crystal, symmetry, case, functional, remark, result
CaGa4O7, "C2/c, #15", -, DD-r2SCANH, -, calculated Eg^dir 5.924 eV
ZnAl2SnN4, "I-42m, #121", -, HSE06, -, conduction-band effective mass 0.23 m_e
In2AlBN4, "Amm2, #38", -, r2SCAN, -, density ρ 5.838 g/cc; avg. NN distance rNN 1.807 angstrom; lattice constant a 3.182 angstrom; b 6.242 angstrom; length of lattice vector c 9.266 angstrom; average distance from the N site to the atoms in its nearest-neighbour shell 1.839 angstrom
YbPt5, P6/mmm, +2.4% uniaxial strain along [0001], PBEsol, -, mean atomic volume 17.8 Å³/atom
IrSb3Se3S5, "Cm, #8", -, HSE06, doubtful: it includes the strain energy of another functional's geometry, ΔEf -0.21 eV per atom
Sr2HfPbSe6, "P4mm, #99", -, optPBE-vdW, -, N(E) within ~0.2 eV of EF 0.461 states/eV per atom
ZrRuCoAl, "F-43m, #216", -, LDA, -, N(E) within ~0.2 eV of EF 0.175 states/eV per atom; avg. Fermi velocity vF 3.612 10⁵ m/s
Li7SbO6, "R3, #146", -, r2SCAN, doubtful, harmonic average of the effective mass of holes over crystal directions 4.681 m_e
Ba2TiTaO6, Fm-3m, at 3 GPa, HSE06, -, N(E) within ~0.2 eV of EF 0.164 states/eV per atom
CaC4O4, "I41/amd, #141", -, BEEF-vdW, -, ΔEf -1.27 eV per atom
V8Ta, "I4/mmm, #139", -, MACE-MPA-0 (machine-learned potential), -, compression modulus 169 GPa
CeAuGe, "P63mc, #186", "(11-20) in-plane biaxial strain of -2.4%, no out-of-plane cell relaxation", PBEsol, doubtful, strain energy Es 18.08 meV per atom